Simulation summary

MACE-MPA-0+D3(BJ) (machine-learned potential) run on beta-SiC finished: energy difference ΔE with respect to the R3m phase = -1.39 meV per atom
PBEsol run on monoclinic ordered Ta0.5Nb0.5N in #12, (001) in-plane biaxial strain of -3% finished: V/N = 10.0 Å^3/atom
LDA run on hexagonal MoVS4 in #187, (0001) in-plane biaxial strain of +0.5% finished: calculated bandgap = 0.00 eV
LDA run on monoclinic Cd2Sn3O8 in #12 (remark: doubtful) finished: harmonic average of the effective mass of holes over crystal directions = 1.805 m₀